r2SCAN shifted to the HSE06 gap gives Ca2MgIrO6 [C2/m] a calculated onset–gap separation (E_onset − E_gap) of 0.40 eV, an E_onset (direct absorption, α = 10/μm) of 2.21 eV, an absorption coefficient at 589 nm from direct transitions of 4.7 per μm and a maximum theoretical PV efficiency for a 0.5-micrometer-thick absorber (direct absorption only) of 18.2 %. r2SCAN+rVV10 predicts that Sr5P4 [Cmce] has a m_e* along c of 0.72 m_0, an electron mass parallel to the b-axis of 0.90 m_0 and a m_e*[100] of 9.9 m_0. r²SCAN predicts that MnFeSi4 [P4/mmm] has a Re(ε) at 633 nm of 18 and an imaginary part of the dielectric constant at a wavelength of 633 nm of 13. r²SCAN gives MoCr3 [Fm-3m] an intraband plasma frequency of 3.28 eV, a root-mean-square Fermi velocity of 5.01 ×10⁵ m/s, a ρλ of 24.3 ×10⁻¹⁶ Ω m² and a current spin polarization of 12 %.